At the HSE06 level, TaNbPdS6 (Cm) (remark: doubtful) shows a calculated min. direct gap of 0.549 eV.